r²SCAN+rVV10 run on tetragonal AgAu2AlTe4 (space group I-42m, No. 121) finished: ε_2 at 3 eV excluding the intraband (Drude) term = 3.6, ε_2 at 5 eV excluding the intraband (Drude) term = 9.8